1. Ni₃PdSi₄ (space group Pm), +1% uniaxial strain along [100]: GFN1-xTB (tight binding) (remark: doubtful: it relaxed to a cell whose proportions differ from the given one's by over 8%) E(ε) − E(0) 0.274 meV per atom, uniaxial stress (tension positive) 0.920 GPa
2. cubic ZnSe, -1% uniaxial strain along [111]: GGA-PBEsol E(ε) − E(0) 0.770 meV per atom, uniaxial stress (tension positive) -0.996 GPa
3. In₂AsP (space group P4̄m2), +1.2% biaxial strain in the (001) plane: GFN1-xTB (tight binding) E(ε) − E(0) 1.452 meV per atom, average in-plane normal stress (+ tensile, − compressive) 0.711 GPa
4. Rh₃NdC (space group Pm3̄m), +0.75% biaxial strain in the (001) plane: revPBE E(ε) − E(0) 1.361 meV per atom, average in-plane normal stress (+ tensile, − compressive) 1.889 GPa
5. TiSiC₂ (space group R3m), +3.6% uniaxial strain along [0001]: PET-OMAD-S (machine-learned potential) E(ε) − E(0) 14.33 meV per atom, uniaxial stress (tension positive) 10.88 GPa
6. sodalite-type Al₆Ca₄O₁₃, -3% biaxial strain in the (001) plane, other dimensions held: rigid-ion Morse (force field) E(ε) − E(0) 18.60 meV per atom, average in-plane normal stress (+ tensile, − compressive) -7.264 GPa
7. PdRbCsIBr₅ (space group Imm2), +1.5% shear strain between [010] and [100]: r²SCAN E(ε) − E(0) 0.155 meV per atom, shearing stress (τ) 0.094 GPa
8. Mo₂SeTe₃ (space group P6̄m2), -3% biaxial strain in the (0001) plane, other dimensions held: rev-vdW-DF2 (remark: doubtful) E(ε) − E(0) 25.23 meV per atom
9. Al₁₂As₉SbP₂ (space group Pm), +2.4% biaxial strain in the (010) plane: r²SCAN (remark: doubtful: it includes the strain energy of another functional's geometry) E(ε) − E(0) 21.94 meV per atom
10. LaKC₂O₆ (space group Cm), +3% biaxial strain in the (001) plane: GGA-PBEsol E(ε) − E(0) 5.385 meV per atom, average in-plane normal stress (+ tensile, − compressive) 2.308 GPa
11. WGeSi (space group Amm2), +2% uniaxial strain along [010], other dimensions held: GGA-PBE E(ε) − E(0) 6.968 meV per atom, uniaxial stress (tension positive) 7.648 GPa
12. hcp Ag (space group P6₃/mmc), +3% biaxial strain in the (0001) plane: PBE+D3(BJ) (remark: doubtful) E(ε) − E(0) 16.41 meV per atom
13. Mn6IrPt (space group P-6m2), +1% biaxial strain in the (0001) plane: vdW-DF-C09 (remark: doubtful: it includes the strain energy of another functional's geometry) E(ε) − E(0) 13.21 meV per atom
14. PtTi₃Si₄ (space group Pm), +2% biaxial strain in the (001) plane, other dimensions held: GGA-PBEsol (remark: doubtful) E(ε) − E(0) 12.40 meV per atom
15. Sn₂ZnMgO₆ (space group R3), +2.4% biaxial strain in the (0001) plane: rigid-ion Morse (force field) E(ε) − E(0) 13.51 meV per atom, average in-plane normal stress (+ tensile, − compressive) 7.705 GPa
16. GeSiC₂ (space group P4̄m2), -2.25% biaxial strain in the (001) plane, other dimensions held: SevenNet-0+D3(BJ) (machine-learned potential) E(ε) − E(0) 16.88 meV per atom, average in-plane normal stress (+ tensile, − compressive) -11.43 GPa
17. W₃TaSi₈ (space group Pmmm), +1% biaxial strain in the (001) plane: SevenNet-l3i5 (machine-learned potential) E(ε) − E(0) 3.612 meV per atom, average in-plane normal stress (+ tensile, − compressive) 4.110 GPa
18. Si₅GeN₈ (space group Pm), +2.4% uniaxial strain along [010], other dimensions held: PET-MAD-S 1.6 (machine-learned potential) E(ε) − E(0) 9.111 meV per atom, uniaxial stress (tension positive) 11.30 GPa
19. Al₂InScN₄ (space group P2/m), +1.2% shear strain between [001] and [010]: GGA-PBEsol E(ε) − E(0) 0.773 meV per atom, shearing stress (τ) 2.043 GPa
20. ZnGdPO (space group R3̄m), +1% uniaxial strain along [1-100], other dimensions held: MACE-MPA-0 (machine-learned potential) E(ε) − E(0) 0.945 meV per atom, uniaxial stress (tension positive) 1.754 GPa
21. VTa₂C₃ (space group I4/mmm), -0.75% biaxial strain in the (001) plane: PET-OMat-S (machine-learned potential) E(ε) − E(0) 2.705 meV per atom, average in-plane normal stress (+ tensile, − compressive) -5.525 GPa
22. Sn₂GeSi (space group Pmm2), -1.5% uniaxial strain along [100]: GFN1-xTB (tight binding) E(ε) − E(0) 1.303 meV per atom, uniaxial stress (tension positive) -0.829 GPa
23. Cu₂SrBaO₄ (space group Amm2), +0.8% uniaxial strain along [100]: MACE-MPA-0 (machine-learned potential) E(ε) − E(0) 0.449 meV per atom, uniaxial stress (tension positive) 1.121 GPa
24. PbMo₆Se₄S₄ (space group P1̄), +1% biaxial strain in the (001) plane: GGA-PBE E(ε) − E(0) 0.739 meV per atom, average in-plane normal stress (+ tensile, − compressive) 1.009 GPa